compound  space group  system  functional  result
PbGe₅SiC  Pmm2, no. 25  -  GGA-PBEsol  electronic DOS in a window of about ±0.4 eV centered on the Fermi energy 0.134 states/eV per atom; G_VRH 41.86 GPa; Hill Young's modulus E_H 104.9 GPa; highest phonon frequency at q = 0 for the cell used in the calculation 585.7 cm⁻¹; mixing energy relative to PbGe₅Si₂ and PbGe₅C₂ in the Pmm2 structure 36.92 meV atom⁻¹; Voigt-Reuss-Hill Poisson ratio ν_VRH 0.253
Ta2TiSi3C6  P3m1  +3.6% shear strain between [0001] and [11-20]  r2SCAN+SOC  electronic DOS in a window of about ±0.4 eV centered on the Fermi energy 0.284 states/eV per atom; strain energy 2.752 meV atom⁻¹; shear component of the stress tensor 2.017 GPa